First-principles data

[r2SCAN on r2SCAN+rVV10 geometries] free-standing (111) slab of monoclinic (P21/c) HfO2 with 6 cation layers, unpassivated, 1 Si on Hf sites per 49 Å² surface cell, dopants in the top cation layer (remark: not checked against measurements): solution energy with α-cristobalite consumed and monoclinic HfO2 released = 0.494 eV per Si, vacuum-level offset of the doped film minus that of the undoped film (dopant-side face relative to the opposite face) = 0.33 eV
[r2SCAN on r2SCAN+rVV10 geometries] free-standing (001) slab of monoclinic (P21/c) Hf0.5Zr0.5O2 with 6 cation layers, Hf and Zr in alternate planes, 2×1 cell, bare, doped with 1 Si for Hf per 53 Å² cell, dopants in the second cation layer at the face with the lower vacuum level before doping (remark: not checked against measurements): solution energy with α-cristobalite consumed and monoclinic HfO2 released = 1.261 eV per Si, vacuum-level shift on doping at the face where the level was initially higher minus that at the face where it was initially lower = -0.07 eV